When a surface Si atom (bonded to H and 2 Si, and to C of the adsorbate; 0.1 Å above the adsorbate-free surface's top heavy atom) beside reacted hexafluorobutadiene (split into C4F5 (on Si) and F (on Si)) on H-terminated Si(100)-(2×1) (one H per dimer atom) (coverage = 0.85/nm2) is calculated with r²SCAN+rVV10 (remark: other products may be lower), the bond distance R(Si–H) is 1.49 Å, the bond length d(Si-Si) is 2.36 Å and the Si–C bond length to the adsorbate is 1.88 Å.